1. Au₂S (gold(I) sulfide) (space group Pn-3m), pressure: 2 GPa: GLLB-SC calculated lowest direct band-gap energy E_dir 3.559 eV